Q: What does HSE06 give for SeTi [P6_3/mmc, No. 194] (+1% [0001] uniaxial strain) (remark: without LO-TO splitting)?
A: The ω_max(Γ) is 273 cm⁻¹.

Q: What does PBEsol give for Ba2H6Zn [P-3m1, No. 164] ((0001) in-plane biaxial strain of +2.4%) (remark: without LO-TO splitting)?
A: The ω_max(Γ) is 1168 cm⁻¹.